first transition state in the aqueous oxidation of the Ge-Si bond of GeH2(SiH3)-SiH3 (a cluster model of SiGe) by HO2⁻, 2 further explicit waters, etchant at 1 mol/L, multistep oxidation; at this point: Si-O forms
functional: B3LYP-D4/C-PCM
remark: the vibrations don't confirm a saddle
distance between the central Ge and the leaving Si: 2.384 Å
modulus of the imaginary frequency ωi: 29 cm^-1